HSE gives PbSe [Cmcm] a calculated band-gap energy of 1.26 eV. Measurements on PbSe (halite, Fm-3m) find a band gap of 0.26 eV (298 K).